{"compound": "Ag₈Zn₄In", "space_group": "C2/m", "method": "r²SCAN", "mean Bader charge (Ag) [e]": -0.17, "mean Bader charge (Zn) [e]": 0.27, "mean Bader charge (In) [e]": 0.30}